With r2SCAN, we obtain for copper chromite (101) (I41/amd) (top layer Cu, then 2 O, from the bulk band edges) an electron affinity of 5.77 eV.